Calculated properties

Li3CoCO7P (P2_1/m) by r²SCAN+U -> conduction-band density-of-states effective mass 30 m0, electron effective density of states (Nc) at 300 K 4e+21 cm⁻³, energy of the next same-spin conduction band above the lowest conduction band 0.00 eV, m_h* (DOS) 15 m0, valence band effective density of states N_v at 300 K 1.4e+21 cm⁻³, splitting between the top valence band and the next same-spin band 0.02 eV
VO2 (P2_1/c) by r²SCAN+U -> elastic constant C11 286 GPa, elastic constant C12 139 GPa, elastic constant C13 147 GPa, elastic constant C22 318 GPa, elastic constant C23 153 GPa, elastic constant C33 285 GPa